Calculated properties

| Crystal | Space group | Case | Functional | Remark | Result | experiment |
|---|---|---|---|---|---|---|
| Pd (palladium) | - | under 15 GPa | r2SCAN | - | density of states within about 0.2 eV of the Fermi level 1.908 states/eV per atom; mean Fermi velocity 3.132 10⁵ m/s; Drude plasma energy (mean over directions) 7.816 eV; resistivity times mean free path, ρλ (mean over directions) 4.191 10⁻¹⁶ Ω m² | Pd (Fm-3m) at ambient pressure: plasma energy 6.5 eV (crystalline, Drude fit) |
| KSnP | P63/mmc | - | r2SCAN | - | density of states within about 0.2 eV of the Fermi level 0.549 states/eV per atom | - |
| MoVC2 | P-3m1 | - | r2SCAN | - | density of states within about 0.2 eV of the Fermi level 0.754 states/eV per atom; mean Fermi velocity 3.016 10⁵ m/s; Drude plasma energy (mean over directions) 4.903 eV; Drude plasma energy (in the basal plane) 4.971 eV; Drude plasma energy (along c) 4.763 eV; resistivity times mean free path, ρλ (mean over directions) 7.468 10⁻¹⁶ Ω m² | - |
| hexagonal close-packed zinc | - | - | LDA | - | density of states within about 0.2 eV of the Fermi level 0.182 states/eV per atom | - |
| rutile-type rhodium dioxide | - | under 6 GPa | PBE | - | density of states within about 0.2 eV of the Fermi level 0.626 states/eV per atom | - |
| VWCO | R3m | - | LDA | - | density of states within about 0.2 eV of the Fermi level 0.536 states/eV per atom; mean Fermi velocity 4.169 10⁵ m/s | - |
| cubic Zr3WN4 | No. 221 | - | PBEsol | - | density of states within about 0.2 eV of the Fermi level 0.464 states/eV per atom; shear modulus (Hill average) 147.6 GPa; Young's modulus (Hill average) 377.6 GPa; elastic constant C11 592.0 GPa; elastic constant C12 130.6 GPa; elastic constant C44 108.6 GPa | - |
| hexagonal AlMoC2 | No. 187 | - | PBEsol | - | density of states within about 0.2 eV of the Fermi level 0.234 states/eV per atom; mean Fermi velocity 7.706 10⁵ m/s; shear modulus (Hill average) 91.20 GPa; Young's modulus (Hill average) 241.9 GPa; Drude plasma energy (mean over directions) 5.817 eV; Drude plasma energy (in the basal plane) 5.140 eV | - |
| tetragonal VCd3 | No. 139 | cell parameters taken from VAl3 | LDA | - | density of states within about 0.2 eV of the Fermi level 0.907 states/eV per atom; mean Fermi velocity 2.729 10⁵ m/s; spin polarisation near the Fermi level -4.79 %; largest spin moment on one atom 0.992 μB | - |
| A15 V3Sb | No. 223 | - | PBE | doubtful | density of states within about 0.2 eV of the Fermi level 0.599 states/eV per atom | - |
| tetragonal CaNi2Ge2 | No. 139 | - | PBEsol | - | density of states within about 0.2 eV of the Fermi level 0.613 states/eV per atom; shear modulus (Hill average) 41.35 GPa; Young's modulus (Hill average) 108.9 GPa; elastic constant C11 167.5 GPa; elastic constant C12 43.45 GPa; elastic constant C13 79.30 GPa | - |
| cubic AlPt | No. 221 | cell parameters taken from ScPt | r2SCAN | - | density of states within about 0.2 eV of the Fermi level 0.345 states/eV per atom; Drude plasma energy (mean over directions) 7.553 eV; resistivity times mean free path, ρλ (mean over directions) 9.119 10⁻¹⁶ Ω m² | - |
| CuAu-type NaBi | - | - | rev-vdW-DF2 | doubtful: the k-mesh, or the interpolation on it, may be too coarse | density of states within about 0.2 eV of the Fermi level 0.409 states/eV per atom | - |
| rock-salt LaS | Fm-3m | - | RPBE | - | density of states within about 0.2 eV of the Fermi level 0.611 states/eV per atom; mean Fermi velocity 6.634 10⁵ m/s; Drude plasma energy (mean over directions) 5.579 eV; resistivity times mean free path, ρλ (mean over directions) 11.52 10⁻¹⁶ Ω m² | - |
| Pb2ZnSe2Te | I4/mmm | - | PBEsol | - | density of states within about 0.2 eV of the Fermi level 0.107 states/eV per atom; shear modulus (Hill average) 20.25 GPa; Young's modulus (Hill average) 53.74 GPa; elastic constant C11 84.11 GPa; elastic constant C12 45.96 GPa; elastic constant C13 22.41 GPa | - |
| fluorite-type LuH2 | Fm-3m | - | PBEsol | - | density of states within about 0.2 eV of the Fermi level 0.192 states/eV per atom; mean Fermi velocity 7.196 10⁵ m/s; shear modulus (Hill average) 59.71 GPa; Young's modulus (Hill average) 149.0 GPa; elastic constant C11 149.9 GPa; elastic constant C12 72.82 GPa | - |
| orthorhombic WMoNSi | No. 25 | cell parameters taken from WMoCSi | vdW-DF2 | - | density of states within about 0.2 eV of the Fermi level 0.487 states/eV per atom; mean Fermi velocity 3.661 10⁵ m/s | - |
| hexagonal MgCu2 | No. 191 | - | LDA (VWN) | - | density of states within about 0.2 eV of the Fermi level 0.336 states/eV per atom; mean Fermi velocity 10.35 10⁵ m/s | - |
| cubic LiPd2Ge | No. 225 | cell parameters taken from LiPd2Sn | WC | - | density of states within about 0.2 eV of the Fermi level 0.508 states/eV per atom; mean Fermi velocity 6.393 10⁵ m/s | - |
| tetragonal C3Si5 | No. 115 | - | r2SCAN | - | density of states within about 0.2 eV of the Fermi level 0.198 states/eV per atom | - |
| tetragonal RuO2 (ruthenium dioxide) | No. 136 | - | PBE | - | density of states within about 0.2 eV of the Fermi level 0.595 states/eV per atom | - |
| tetragonal PbH2 (lead dihydride) | No. 136 | - | LDA | - | density of states within about 0.2 eV of the Fermi level 0.132 states/eV per atom | - |
| hcp yttrium | No. 194 | biaxially strained by -0.75% in the (11-20) plane | PBE | - | density of states within about 0.2 eV of the Fermi level 1.938 states/eV per atom; mean Fermi velocity 2.647 10⁵ m/s; energy relative to the unstrained cell 0.750 meV/atom; mean in-plane stress, positive in tension -0.649 GPa | - |
| AlB2-type scandium diboride | - | - | r2SCAN+rVV10 | - | density of states within about 0.2 eV of the Fermi level 0.274 states/eV per atom; mean Fermi velocity 6.413 10⁵ m/s | - |